formula & symmetry & system & experimental value & theory & remark & result \\
\hline
BiSbSe2Te & C2/m & freestanding sheet, 1-layer & - & PBE+D3(BJ) & - & formation energy per atom -0.18 eV per atom \\
Bi2Sb2SeSTe4 & Cm & - & - & PET-OMAD-S (machine-learned potential) & - & speed of sound (shear waves, polycrystal) 1.496 km/s; ΘD (elastic) 158.3 K \\
rh-indium sesquioxide(0001) surface & - & 7.3 Å thick layer & In2O3 (Ia-3): electron affinity = 4.3 eV & r2SCAN meta-GGA & - & conduction band minimum below the vacuum level 4.64 eV \\
Ag4BrClI2 & I4mm & sheet, 2 layers & - & PBE0@PBE & doubtful & conduction band minimum below the vacuum level 4.37 eV \\
Al5As3Sb2 & C2 & Se substituting for Sb, 1 in 6 & - & DFT (PBE) & doubtful & energy of substitution -0.28 eV \\
zinc-blende GaP & F-43m & (110) surface, 15.4 Å film & electron affinity = 3.45 eV (single crystal, (110) face, cleaved surface, approximate preliminary value, photoemission) & r2SCAN meta-GGA & - & conduction band minimum below the vacuum level 4.16 eV \\
Si7C & P-43m & N-for-Si substitution (next to 1 C), 1/28 substitution & - & DFT (PBEsol) & - & a 5.136 Å; d_avg (doped site to nearest atom) 1.783 Å; per-atom volume change ΔV/V0 -1.879 % \\
MoSeTe & P63mc & Bi-for-Te substitution, 1/8 substitution & - & MACE-MPA-0 (machine-learned potential) & doubtful: it includes the strain energy of another functional's geometry & energy of substitution 1.09 eV \\
aluminum gallium fluoride (AlGaF6) & R-3 & neutral Ga interstitial, 32-atom simulation cell & - & WC & doubtful & total magnetic moment per cell 0.008 Bohr magnetons; maximum atom-resolved spin moment 0.000 Bohr magnetons \\
NbWTe3S & - & freestanding sheet & - & SevenNet-0 (machine-learned potential) & - & enthalpy of mixing from the two-dimensional end members W2Te3S and Nb2Te3S of the same structure type 11.50 meV/atom \\
TiPtSi & Pnma & As substituting for Si, 25% As & - & DFT (PBE) & doubtful & total magnetic moment per cell 0.141 Bohr magnetons; maximum atom-resolved spin moment 0.043 Bohr magnetons \\
Li3AlGa2S3Se3 & Cm & neutral Li vacancy (site 2 of 2), 36-atom cell, from the pure elements & - & r²SCAN+rVV10 & - & E_f 2.81 eV \\
SnSi4C3Ge2 & Cm & neutral Si vacancy (site 3 of 4), 30-atom simulation cell & - & WC & - & mean density of states in a window of roughly ±0.4 eV centred on EF 0.256 states/eV per atom \\
gallium aluminum antimonide (Ga2AlSb3) & P3m1 & neutral Al vacancy, 24-atom simulation cell & - & r2SCAN meta-GGA & - & mean outward relaxation of the nearest neighbours around the defect -0.228 Å; max. displacement of host atoms 0.280 Å \\
manganese(II) chromite & I41md & S-for-O substitution (site 1 of 2), 1/16 substitution & - & DFT (PBEsol) & - & total magnetic moment per cell 0.000 Bohr magnetons; maximum atom-resolved spin moment 4.222 Bohr magnetons \\
intermetallic TaMo4(010) surface & Fmmm & 6.8 Å thick layer & - & DFT (PBE) & - & surface energy σ 2.81 J/m^2 \\